DFT results

With DFT (r2SCAN), we obtain for KAlP4O12 (C2/m, monoclinic) a gap slope with pressure of 32.2 meV/GPa, a theoretical gap slope with log volume of -1.63 eV, a theoretical least direct gap slope with log volume of -1.63 eV and a hydrostatic bulk modulus of 50.7 GPa. Calculations on Mn2FeSbO6 (P21/c) with hybrid DFT (HSE06) yield a sizes of the largest moments within atomic spheres (Mn) of 4.21 μB, a sizes of the largest moments within atomic spheres (Fe) of 4.05 μB and a sizes of the largest moments within atomic spheres (O) of 0.12 μB. With hybrid DFT (HSE06), we obtain for Ba3Cr2NpO9 (P-3m1, trigonal) a sizes of the largest moments within atomic spheres (Cr) of 2.43 μB and a sizes of the largest moments within atomic spheres (Np) of 1.00 μB. With DFT (r2SCAN), we obtain for Nd5Ni6In11 (Cmmm, orthorhombic) an energy of formation of -0.50 eV per atom.